Calculated properties

[DFT-HSE06] LiAsTeO₆ (space group P3̄1c): HSE06 frequency of the strongest IR mode = 565 cm^-1, maximum IR mode intensity calculated with HSE06 = 2365 km/mol per formula unit, HSE06 total integrated infrared absorption intensity per unit volume = 56.25 km/mol per Å³, relative contribution of the most intense peak to the total infrared intensity at the HSE06 level = 42 %, maximum phonon frequency ω_max at Γ (HSE06, no NAC) = 769 cm^-1
[DFT-HSE06] strontium nickel oxide (SrNi₄O₈) (space group R3̄m): HSE06 frequency of the strongest IR mode = 516 cm^-1, maximum IR mode intensity calculated with HSE06 = 3965 km/mol per formula unit, HSE06 total integrated infrared absorption intensity per unit volume = 53.42 km/mol per Å³, relative contribution of the most intense peak to the total infrared intensity at the HSE06 level = 45 %, maximum phonon frequency ω_max at Γ (HSE06, no NAC) = 678 cm^-1
[DFT-HSE06] magnesium cadmium selenide (Mg₂CdSe₃) (space group Cmc2₁): HSE06 frequency of the strongest IR mode = 266 cm^-1, maximum IR mode intensity calculated with HSE06 = 357 km/mol per formula unit, HSE06 total integrated infrared absorption intensity per unit volume = 8.99 km/mol per Å³, relative contribution of the most intense peak to the total infrared intensity at the HSE06 level = 24 %, maximum phonon frequency ω_max at Γ (HSE06, no NAC) = 286 cm^-1